First-principles data

r2SCAN run on monoclinic Ba2Zr5N8 (space group Cm, monoclinic) finished: heat of formation = -1.59 eV atom⁻¹